DFT results

Formula  Space group  Theory  Density [g cm⁻³]  Mean nearest-neighbour distance [Å]  Lattice parameter a [Å]  Lattice parameter c [Å]  Mean nearest-neighbour (NN) distance of gallium for a coordination number of 6 [Å]  Mean nearest-neighbour (NN) distance of aluminum for a coordination number of 6 [Å]
Ga3AlZn2Se8  R-3m, #166  PBEsol  5.521  2.486  7.518  18.41  2.578  2.553